DFT results

Within PBEsol ΔSCF on r2SCAN+rVV10 geometries, an S atom (in C2H5S; bonded to C, and to C of the surface; accepting an H bond from O) of reacted EtSH (split into C3H8S (with CH3 from the slab, with no bond to the surface) and H (on O)) on α-cristobalite SiO₂(101) surface with 4.9 OCH₃ groups per nm² (surface coverage 0.61 nm⁻²) (remark: not checked against measurements; other products may be lower) is found to have a S 2p3/2 core-level shift (CLS) referenced to S bonded to H and C in gas-phase C2H5SH of -1.03 eV.
Within RPBE ΔSCF on r2SCAN+rVV10 geometries, an S atom (bonded to 4 Ta of the surface) of reacted H2S (split into S (on Ta) and 2 × H (on Ta)) on bare Ta(110) (coverage 0.81 per nm²) (remark: not checked against measurements; other products may be lower) is found to have a work-function-corrected S 2p3/2 binding energy shift vs. S with 2 bonded H neighbours in H₂S vapour (Φ of the adsorbate-free surface added) of -3.99 eV.
An S atom (in ClOS; bonded to O and Cl) of reacted SOCl2 (split into ClOS (on Si) and Cl (on Si)) on H–Si(111) (one Si–H bond per top-layer atom) (surface coverage 0.87 nm⁻²) was studied in r2SCAN ΔSCF on r2SCAN+rVV10 geometries (remark: not checked against measurements; other products may be lower; less sure, as electrons probably drifted into a level that the hole pulls down), where its S 2p3/2 binding energy shift vs. gaseous SOCl₂ (reference S bonded to O and 2 Cl) equals -5.02 eV and its sulfur 2p3/2 shift, final-state (screening) part, relative to S bonded to O and 2 Cl in gaseous SOCl₂ equals -2.06 eV.
Within RPBE ΔSCF on r2SCAN+rVV10 geometries, an S atom (bonded to H and C, and to Ta of the surface) of intact adsorbed MeSH on bare cubic TaN(100), distorted (coverage 0.65 per nm²) (remark: not checked against measurements; the thin slab distorts; the surface is metastable, as it has a lower form; the slab is probably too thin, so it may be 0.4 eV off) is found to have a core-level S 2p3/2 binding-energy shift (relative to S bonded to H and C in gaseous MeSH, after adding the adsorbate-free surface's work function) of -1.95 eV.